DFT results

compound & system & functional & remark & [E(P↑) − E(P↓)]/A [J m-2] \\
\hline
(001)-oriented polar orthorhombic Hf0.5Zr0.5O2 (space group Pca2_1) between short-circuited (110)-oriented molybdenum electrodes & 8 cation planes thick, ordered alloy, bcc Mo strained to fit the film, abrupt single-domain model, polarization counted from cubic fluorite, with Zr in place of all the outermost cations at its top interface & PBEsol with a finer k-mesh on r²SCAN+rVV10 geometries & not checked against measurements & -0.02 \\
(001)-oriented tetragonal P4mm PbTiO3 sandwiched between SrO-terminated SrRuO3(001) (bottom) and Pd(001) (top), with the electrodes shorted & 17 cation planes thick, ending in TiO2, cubic perovskite SrRuO3 and fcc Pd strained to fit the film, abrupt single-domain model & PBEsol with a finer k-mesh on r²SCAN+rVV10 geometries & not checked against measurements & 0.30 \\